Computed values

Hf2ZrSe6 in R-3 by HSE06+D3 → calculated band gap 1.09 eV
BaMg2Si2O7 in C2/c, +2% uniaxial strain along [100], other dimensions held by GW (G0W0@r²SCAN) → calculated band gap 7.15 eV
CdCaBaAs2 in Cmc2_1 by HSEsol → calculated band gap 1.27 eV
BaAg2TiTeS2Se in P1 by MS1 → calculated band gap 1.47 eV
VTi2ZrC4 in C2/m, biaxially strained by -3.6% in the (001) plane, cell otherwise fixed by AM05 → calculated band gap 0.00 eV
Ir2FeGe in Fm-3m by r²SCAN → calculated band gap 0.00 eV
C11H17NO3 in P1 by GW (G0W0@r²SCAN) → calculated band gap 7.74 eV
GaFeO4 in I4_1md, under biaxial strain of -1.6% in the (001) plane by r²SCAN (remark: doubtful) → calculated band gap 0.19 eV